DFT results

crystal & symmetry & system & method & result & experiment \\
\hline
Zn2SSe & P3m1 & -1.2% biaxial strain in the (0001) plane & GGA-PBEsol & lattice parameter a 3.836 Å; c lattice constant 19.22 Å; volumetric mass density 4.918 g/cm^3; average nearest-neighbor distance 2.339 Å; shortest Se–X distance (X in the first shell) 2.396 Å; longest Se–neighbour distance in the first coordination sphere 2.441 Å & - \\
CsCl-type TlCl & - & - & GGA-PBE & average high-frequency dielectric constant 5.018; orientationally averaged refractive index in the long-wavelength limit 2.240; birefringence (n$_e$ − n$_o$) 0.000 & electronic permittivity = 5.1 (table mostly at 300 K), refractive index = 2.162 (long-wavelength limit, n infinity) \\